Simulation summary

When the initial uptake of Si2Cl6 with no inhibitor on clean W(110) vs. a-Si3N4 bearing 4.3 NH2/nm² and 4.3 NH/nm² (precursor pressure at the surface 10 Pa) is calculated with transition-state theory on r2SCAN+rVV10 (no better than guessing on published processes) (remark: this method missed its lab check on sticking probabilities; first steps on ideal surfaces, not a film's selectivity; one patch of a glass that a learned potential made; the slab has a lower form; this approach missed its lab check on selectivity), the log10 of the uptake rate on W(110) over that on Si3N4 (250 °C) is 1.6, the log10 of the uptake rate on W(110) over that on Si3N4 (400 °C) is 2.5 and the log10 of the uptake rate on W(110) over that on Si3N4 (550 °C) is 2.6.